Computed values

HSE06 on r²SCAN geometries gives a Zn atom (bonded to 5 O; to 4 O without the defect; 3.89 Å from the defect) at interstitial H (charge -1; as a hydroxyl; nearest metals Zn at 2.3 Å, Zn at 2.5 Å, In at 2.6 Å, In at 2.6 Å and In at 2.9 Å) in In-Ga-Zn oxide (amorphous, 3:1:2 metal atomic ratio) (remark: such values missed their lab check; a learned potential made the glass; it may ionize in a larger cell; metals trap two of the electrons, and in HSE06 such forms are almost never as stable as charge +1) a ⁶⁷Zn quadrupole coupling constant (C_Q) of -11.9 MHz.
HSE06 on r²SCAN geometries gives a Zn atom (bonded to 3 O; 3.28 Å from the defect) at an O vacancy (charge +2; the missing O was bonded to 1 In and 2 Ga; nearest metals In at 2.5 Å, Ga at 2.6 Å, Ga at 2.8 Å, Zn at 3.3 Å and Zn at 3.3 Å) in underdense amorphous InGaZnO4 of density 4.75 g/cm³ (remark: such values missed their lab check; a learned potential made the glass) a ⁶⁷Zn quadrupole coupling constant (C_Q) of 51.9 MHz.
HSE06 on r²SCAN geometries gives a Zn atom (bonded to 6 O; 3.48 Å from the defect) at an O vacancy (charge 0; the missing O was bonded to 2 In, 1 Ga and 1 Zn; nearest metals Zn at 1.8 Å, In at 1.8 Å, Ga at 2.3 Å, In at 2.6 Å and Zn at 3.3 Å) in amorphous In-Ga-Zn oxide (In:Ga:Zn = 1:3:6) (remark: such values missed their lab check; a learned potential made the glass; it may ionize in a larger cell; the sign means little, as η is near 1) a ⁶⁷Zn quadrupole coupling constant (C_Q) of -20.6 MHz.
r²SCAN gives a Zn atom (bonded to 4 O; 3.88 Å from the defect) (the lower in coupling of 2 such) at an O vacancy (charge 0; the missing O was bonded to 1 In and 3 Zn; nearest metals Zn at 1.4 Å, Zn at 1.8 Å, In at 2.0 Å, Zn at 2.5 Å and Zn at 3.1 Å) in amorphous indium-zinc oxide (1:3 In:Zn) (remark: such values missed their lab check; a learned potential made the glass; the structure isn't a minimum in HSE06) a ⁶⁷Zn quadrupole coupling constant (C_Q) of -22.1 MHz and an electric-field-gradient (EFG) asymmetry η of 0.56.
HSE06 on r²SCAN geometries gives a Zn atom (bonded to 5 O at 1.94 to 2.44 Å) in In-Ga-Zn oxide (amorphous, 1:1:2 metal atomic ratio) (pristine structure from quench run 5) (remark: such values missed their lab check; a learned potential made the glass) a ⁶⁷Zn quadrupole coupling constant (C_Q) of 22.7 MHz.
HSE06 on r²SCAN geometries predicts that a Zn atom (bonded to 4 O; 3.83 Å from the defect) at interstitial H (charge +1; as a hydroxyl; nearest metals In at 2.6 Å, In at 2.6 Å, In at 3.0 Å, Ga at 3.2 Å and In at 3.8 Å) in In-Ga-Zn oxide (amorphous, 3:1:1 metal atomic ratio) (remark: such values missed their lab check; a learned potential made the glass) has a ⁶⁷Zn quadrupole coupling constant (C_Q) of 33.0 MHz.
LAK on r²SCAN geometries predicts that a Zn atom (bonded to 4 O; 2.28 Å from the defect) at interstitial H (charge -1; as a hydroxyl; nearest metals Zn at 2.3 Å, Ga at 2.4 Å, Ga at 2.4 Å, In at 2.8 Å and In at 3.2 Å) in In-Ga-Zn oxide (amorphous, 1:3:2 metal atomic ratio) (remark: such values missed their lab check; a learned potential made the glass; metals trap two of the electrons, and in HSE06 such forms are almost never as stable as charge +1; includes a lasting rearrangement of the glass) has a ⁶⁷Zn quadrupole coupling constant (C_Q) of -26.9 MHz.
r²SCAN predicts that a Zn atom (bonded to 4 O; 3.86 Å from the defect) at an O vacancy holding one H (charge +1; as H on metal; the missing O was bonded to 4 Zn; nearest metals Zn at 2.0 Å, Zn at 2.0 Å, Zn at 2.0 Å, Zn at 3.0 Å and Zn at 3.4 Å) in In-Ga-Zn oxide (amorphous, 1:1:4 metal atomic ratio) (remark: such values missed their lab check; a learned potential made the glass; the sign means little, as η is near 1) has a ⁶⁷Zn quadrupole coupling constant (C_Q) of -16.7 MHz and an electric-field-gradient (EFG) asymmetry η of 0.99.